When the band of the Si-Si stretch of SiH3 bonded to Si (mixed with the motion of the slab's own bonds; one mode per cell) at the reacting site after the step SiH4(g) → SiH3* + H* (at an adatom and the nearest rest atom (bare Si and bare Si)) on clean Si(111)-2×2 with adatoms (1.5 nm² cell) is calculated with GGA-PBEsol (remark: not checked against measurements; the product may have lower forms; rough, from few k-points), the infrared band strength per cell, summed over the two in-plane axes is 0.0 km/mol. We ran rev-vdW-DF2 on the band of the antisymmetric N-H stretch of weakly hydrogen-bonded NH2 bonded to Si (one mode per cell) at the reacting site after the step N-H* + SiH3(NiPr2) → N-SiH3* + HNiPr2 on β-Si3N4(0001) with 6.0 NH2/nm² and 6.0 NH/nm² (slab model with a cell area of 1.5 nm²) (remark: not checked against measurements; the product may have lower forms) and found that its out-of-plane IR intensity per cell is 2.8 km/mol. We ran GGA-PBEsol on the band of the bend of OH bonded to two Hf (the higher in wavenumber of 2 such; one mode per cell) at the reacting site after the step Hf-O-H* + HfCl4 → Hf-O-HfCl3* + HCl (earlier: HfCl4 binds at O-H and loses Cl as HCl, then H2O replaces the grafted group's Cl with OH, releasing HCl (three times)) on α-cristobalite SiO2(101) with a single-silanol density of 4.9 nm⁻² (slab model with a cell area of 1.6 nm²) (remark: not checked against measurements; the product may have lower forms; rough, from few k-points) and found that its infrared band strength per cell, summed over the two in-plane axes is 380 km/mol. When the band of the bend of OH bonded to Hf (mixed with the torsion of OH bonded to Hf; the higher in wavenumber of 2 such; one mode per cell) at the reacting site after the step Mo(CO)6 → Mo(CO)5* + CO on hydroxylated m-HfO2(-111) (2.3 terminal OH and 2.3 μ-OH per nm²) (slab model with a cell area of 1.3 nm²) is calculated with GGA-PBEsol (remark: not checked against measurements; the product may have lower forms; rough, from few k-points), the infrared band strength per cell, summed over the two in-plane axes is 220 km/mol.